Computed values

monoclinic HfO2 [P21/c], interstitial O, net spin 1 μB at charge +1 and 0 μB at charge 0
functional: HSE06
remark: such values missed their lab check
relaxation energy (charge 0, from the geometry of charge +1): 1.79 eV